O vacancy with one H inside, in amorphous InGaO (cation ratio In:Ga = 1:2), mean over 5 sites with 3 Ga around the site, Fermi level at the conduction band minimum, against ½O2 and ½H2 / HSE06 (remark: a learned potential made the glass; not checked against measurements; some of its traps are shallow in r2SCAN, and may ionise in a larger cell) / charged-state formation energy (q = -1) 4.60 eV
1/2 Ta2Cl10(s) → TaCl5(g), crystalline molecular solid, C2/m symmetry, primitive-cell Z = 3 / r²SCAN+rVV10//rev-vdW-DF2 (remark: the same calculation in rev-vdW-DF2 missed its lab check on differences between like compounds) / static sublimation energy without vibrational contributions 90.3 kJ mol⁻¹ / enthalpy of sublimation at 298 K 85.4 kJ mol⁻¹